Calculated properties

Task: estimate the r²SCAN-D4//ωB97X-D3(BJ) result for the product complex of the gas-phase protolysis Ru(CH2CHCH2)2(cod) + CH3OH → Ru(CH2CHCH2)(CH3O)(cod) + CH3CHCH2 (singlet; cod: 1,5-cyclooctadiene) (remark: not checked against measurements).
Answer: ΔH_298 with respect to the isolated reactants 26.5 kJ mol⁻¹

Task: estimate the optB88-vdW on rev-vdW-DF2 geometries result for an ordered monolayer of the thiol C11H24OS (R-SH → RS* + H*, R = 11-hydroxyundecyl, H* on a surface anion) on clean rutile SnO2(110) (Γ = 3.11 molecules nm⁻², 2/cell) (remark: not checked against measurements; sensitive to the slab's thickness).
Answer: reaction energy per molecule relative to the uncoated surface and gas-phase molecules (negative = favorable) -3.21 eV

Q: What does r²SCAN+rVV10 give for a short-circuited W(110)/ZrO2(001)/W(110) capacitor with a polar Pca2_1 film (8 cation planes thick, bcc W strained to fit the film, abrupt single-domain model, polarization counted from cubic fluorite, with 1 O removed for each outermost cation at its top interface) (remark: not checked against measurements; such voltages were far off in lab checks, mostly with the wrong sign)?
A: The built-in voltage V_bi (top minus bottom electron barrier, D = 0) is -0.79 V.

Task: estimate the DFT-r2SCAN result for layered hexagonal (held flat) AlN with Mg on 16.7% of the cation sites and Zr on 16.7% of the cation sites (clamped to the wurtzite phase's (0001) plane at -1% biaxial strain, one quasi-random Al32Mg8Zr8N48 cell) (remark: not checked against measurements).
Answer: total energy difference with respect to the wurtzite-phase film 328.1 meV per formula unit

Q: What does PBE0-D3(BJ)/SMD//B3LYP-D4 with no outer waters give for the aqueous-phase complexation reaction Hf(OH)4(H2O)2 + C4H6O5 ⇌ Hf(C4H3O5)(OH)(H2O)3 + 2 H2O (ligand, in any protonation state: L-malate) (remark: not checked against measurements, and ωB97M-V/SMD's mean absolute error on binding constants is 9.3 log units)?
A: The base-10 logarithm of the equilibrium constant at 25 °C is 9.0.

Q: What does rev-vdW-DF2 give for MoP(PF3)3* dissociation to Mo(PF3)3* and P* on the Mo/N termination of β-Mo2N(001) (remark: this method missed its lab check; the program warned about an electronic state; no saddle was found on the path)?
A: The top of the proposed energy profile, referenced to the adsorbed reactant is 0.20 eV.

Q: What does DFT-r2SCAN give for an In atom (bonded to 5 O and 1 H; to 6 O without the defect; 1.87 Å from the defect) at interstitial H (charge -1; as H on metal; nearest metals Ga at 1.8 Å, In at 1.9 Å, Ga at 2.2 Å, Ga at 3.2 Å and Ga at 3.3 Å) in non-crystalline In–Ga–Zn oxide with [In]:[Ga]:[Zn] = 1:4:1 (remark: such values missed their lab check, which had only other elements; a learned potential made the glass; usually not the lowest form at this charge; includes a lasting rearrangement of the glass)?
A: The ¹¹⁵In nuclear quadrupole coupling constant (C_Q) is -161 MHz and the EFG asymmetry parameter η is 0.71.

Task: estimate the LAK on r²SCAN geometries result for an O atom (of a hydroxyl; neighbours Ga at 2.12 Å (which has 4 O), In at 2.15 Å (6 O), In at 2.24 Å (6 O); H at 0.978 Å; 0.98 Å from the defect) at an O vacancy holding two H (charge +2; as one H on metal and a hydroxyl; the missing O was bonded to 2 In and 2 Ga; nearest metals Ga at 2.0 Å, In at 2.3 Å, Ga at 2.3 Å, In at 3.0 Å and In at 3.3 Å) in amorphous indium-gallium oxide (1:1 In:Ga) (remark: such values missed their lab check; a learned potential made the glass).
Answer: C_Q (e²qQ/h) of ¹⁷O -5.65 MHz and EFG asymmetry parameter η 0.48

Q: What does DD-PBE0 on HSE06 geometries give for substitutional Pt on the Zn site in wurtzite zinc monoxide (charge -1, spin 1/2, about Cs symmetry, nucleus: O with 4 Zn at 1.96 to 1.99 Å, 3.09 Å from the atom with the most spin)?
A: The isotropic ¹⁷O HFCC is -47.5 MHz, the uniaxial hyperfine constant b of the oxygen-17 nucleus (A∥ = a + 2b) is -6.80 MHz, the nuclear quadrupole coupling constant of ¹⁷O is 0.49 MHz and the integrated spin magnetization in the atom's Voronoi volume is 0.049 electrons.

Task: estimate the optB88-vdW//rev-vdW-DF2 result for the reaction Ni(Me-amd)2(g) + 7 CH3CH2OH(g) → Ni(s) + 7 CH2CHOH(g) + 2 N2(g) + 8 CH4(g) (Me-amd: N,N'-dimethylacetamidinate) (remark: this method missed its lab check, putting depositions too far uphill).
Answer: electronic reaction energy ΔE_r 1.73 eV, Gibbs reaction energy at 200 °C, all gases at 1 bar each -5.24 eV, Gibbs reaction energy at 300 °C, all gases at 1 bar each -6.49 eV and Gibbs reaction energy at 400 °C, all gases at 1 bar each -7.73 eV

Task: estimate the DFT-HSE06 result for substitutional Al on the Ga site complexed with substitutional Ca on the Ga site in wurtzite gallium mononitride (space group P6_3mc, No. 186) (charge 0, spin 1/2, about C1 symmetry, nucleus: N with 3 Ga at 1.96 to 1.98 Å and 1 Ca at 2.26 Å, with the most spin).
Answer: N_p↑ − N_p↓ in the atom's PAW sphere 0.505 electrons

Q: What does HISS give for substitutional Cd on the Zr site in m-zirconium(IV) oxide (N↑ − N↓ equivalent to 1 μB at q = -1 and 0 μB at q = -2) (remark: one charge is never the lowest (negative U); this method missed its lab check)?
A: The E(2-/-) - E_VBM is 1.59 eV and the E_CBM - E(2-/-) is 4.55 eV.

Task: estimate the r²SCAN on r²SCAN+rVV10 geometries result for intact adsorbed HfI4 on bare monoclinic HfO2(-111) (coverage 0.76 per nm²).
Answer: E_vac(with adsorbate) − E_vac(without adsorbate) 0.88 eV

Task: estimate the r²SCAN+rVV10 result for an O dangling bond (backed by two Al) with added H near the interface of amorphous Al2O3 on monolayer MoS2 (1.3 Å into the amorphous Al2O3 from interface 1) (remark: one site in one model; the defect moves or rebonds away from this site; a lower structure may be missing; not checked against measurements).
Answer: H binding energy vs. the free atom, positive when bound, E_F at the 1L-MoS2 mid-gap 4.22 eV and E_b relative to an isolated H atom (positive if bound), E_F at the conduction-band minimum of monolayer MoS2 3.35 eV

Task: estimate the LAK on r²SCAN geometries result for a Ga atom (bonded to 4 O; 3.45 Å from the defect) at interstitial H (charge -1; as a hydroxyl; nearest metals Zn at 2.3 Å, Zn at 2.4 Å, In at 2.4 Å, Zn at 2.5 Å and Ga at 3.3 Å) in non-crystalline In–Ga–Zn oxide with [In]:[Ga]:[Zn] = 2:1:2 (remark: such values missed their lab check; a learned potential made the glass; it may ionize in a larger cell; metals trap two of the electrons, and in HSE06 such forms are almost never as stable as charge +1).
Answer: C_Q (e²qQ/h) of ⁷¹Ga 7.6 MHz

Q: What does DFT-PBEsol give for the band of the rock of NH2 bonded to two Si (one mode per cell) at the reacting site after the step N-MoF5* + N2H4 → N-MoF4(NHNH2)* + HF (earlier: MoF6 binds at N-H and loses F as HF; one surface proton had also moved) on (0001) face of beta-Si3N4 carrying 6.0 NH2 sites and 6.0 NH sites per nm² (simulation cell of 1.5 nm²) (remark: not checked against measurements; the product may have lower forms; less sure, as it couples to atoms that were held; rough, from few k-points)?
A: The IR intensity per cell summed over both in-plane directions is 52 km/mol.